DD-PBE0 run on interstitial O in amorphous InGaZnO₄ (cooling rate of 270 × 10¹² K/s), at a site where it rests at charge 0 as a peroxide ion, with O bonded to Zn at 2.00 Å, In at 2.09 Å, and O bonded to In at 2.12 Å, Zn at 2.27 Å, Zn at 2.32 Å (remark: a learned potential made the glass; not checked against measurements, and a related check on crystals missed; one site in one model; includes a lasting rearrangement of the glass) finished: E_c − ε(-2/0) = 1.52 eV, ε(-2/0) − E_v = 1.72 eV